DFT results

Crystal & Symmetry & Case & Theory & Remark & Result \\
\hline
HfO$_4$Si & I4$_1$/amd & H in an interstitial position complexed with an O vacancy defect, charge -1, C1 symmetry & HSE06 at r²SCAN's lattice & - & d$_{min}$(H–Hf) at the defect 1.907 angstrom \\
anatase (O$_2$Ti) & - & Ti vacancy defect, in its lowest form at each charge & hybrid DFT (HSE06) & a doubtful state; not checked against measurements & (0/-4) level relative to the valence band maximum 1.87 eV \\